Compound	Symmetry	System	Method	Remark	Surface energy [J/m²]
Au2SnBi2 intermetallic	No. 11	(010) face, 4.3 Å film	HSE	doubtful: it includes the strain energy of another functional's geometry	0.2
CoNi3 intermetallic	No. 166	(10-10) face, 6.4 Å film	GGA-PBEsol	-	2.8
YGeBi	Cmcm	(001) surface, 6.2 Å film	r²SCAN	-	0.8
Cd2HgSe2Te(010) surface	No. 8	11.0 Å film	Stillinger-Weber (force field)	-	0.6
NbMoN	P4/nmm	(100) surface, 12.3 Å film	GGA-PBEsol	-	3.3
cesium thorium chloride (Cs2ThCl6)	No. 225	(111) face, 18.5 Å film	r²SCAN	-	0.1
Ru2CoNi2Al3 intermetallic	No. 160	(11-20) face, 10.2 Å film	GGA-PBEsol	-	2.3
Ir5RhAl6 intermetallic	No. 65	(010) face, 6.3 Å film	SevenNet-0 (machine-learned potential)	-	1.9
La2Cu3Ga6 intermetallic	No. 189	(10-10) face, 6.6 Å film	PET-OMat-S (machine-learned potential)	-	1.0
thallium zirconium telluride (Tl4ZrTe4)	No. 12	(110) face, 8.1 Å film	GGA-PBEsol	-	0.3
Ru4AuAl5	P4/mmm	(110) surface, 4.3 Å film	r²SCAN	-	2.2
cadmium tin telluride (CdSn4Te5)	No. 87	(100) face, 4.9 Å film	r²SCAN	doubtful: it includes the strain energy of another functional's geometry	0.3
Ni7Ge2Si(100) surface	No. 139	5.4 Å film	r²SCAN	-	1.8
cadmium mercury sulfide (Cd3Hg2S5)	No. 44	(010) face, 10.3 Å film	PET-OMat-S (machine-learned potential)	-	0.2
NpTe	Fm-3m	(110) surface, 10.8 Å film	MACE-MPA-0 (machine-learned potential)	-	0.8
Hf5TiRh4	P4/mmm	(110) surface, 9.2 Å film	HSEsol	doubtful: it includes the strain energy of another functional's geometry	1.7
Ti5In2Bi intermetallic	No. 139	(100) face, 4.2 Å film	r²SCAN	-	1.3
Ru2RhAl3	P4/mmm	(110) surface, 6.3 Å film	PET-OMat-S (machine-learned potential)	-	2.1
MgCd2SSe2(100) surface	No. 36	12.6 Å film	r²SCAN	-	0.4
GaAl4As2Sb3(010) surface	No. 8	8.4 Å film	r²SCAN	-	0.7
ScTaGa intermetallic	No. 129	(100) face, 9.7 Å film	r2SCAN+D3(BJ)-ATM	-	2.3
CaYPt4Sn2 intermetallic	No. 187	(11-20) face, 6.8 Å film	HSE	doubtful: it includes the strain energy of another functional's geometry	1.2
copper antimonide (Cu2Sb3)	No. 167	(10-10) face, 8.1 Å film	MACE-MPA-0 (machine-learned potential)	doubtful: the cells may differ in a second way, such as a distortion that only some of them made, so their differences needn't come from the stated change	0.4
LiTaCoAl	F-43m	(110) surface, 8.3 Å film	LDA	doubtful: it includes the strain energy of another functional's geometry	2.4
cesium yttrium manganese bromide (CsYMnBr6)	No. 149	(11-20) face, 3.5 Å film	GGA-PBEsol	-	0.1
calcium gold aluminum silicide (Ca2Au3Al4Si2)	No. 65	(110) face, 12.2 Å film	r²SCAN	-	1.1
Ag4Al3	Cm	(010) surface, 7.4 Å film	r2SCAN+D3(BJ)	-	1.3
Ti4CuZn intermetallic	No. 123	(110) face, 10.3 Å film	optPBE-vdW	doubtful: it includes the strain energy of another functional's geometry	2.0
cesium actinium fluoride (CsAc2F7)	No. 65	(100) face, 7.8 Å film	r2SCAN+SOC	doubtful: it includes the strain energy of another functional's geometry	0.4
TiSi3C4	Cm	(010) surface, 6.3 Å film	HSE	-	2.3
FeCo2Pt5Ni2 intermetallic	No. 10	(110) face, 6.9 Å film	HSE	doubtful: it includes the strain energy of another functional's geometry	2.0
strontium calcium nitride (SrCa2N2)	No. 164	(11-20) face, 9.8 Å film	r²SCAN	-	1.1